DFT results

Ga diffusion along the (10-12)[1-210] symmetric tilt grain boundary in hcp Ru
functional: RPBE
remark: the same calculation in r2SCAN missed its lab check
segregation energy relative to the most stable site in bulk Ru (negative = favourable): -0.56 eV